Calculated properties

SnGeBi4Te8, atomically thin sheet, uniaxial strain of +1% in the sheet plane, transverse to the shortest primitive vector by DFT (LDA) → E(ε) − E(0) 0.575 meV per atom, in-plane uniaxial stress (+ tensile, − compressive) 0.812 N/m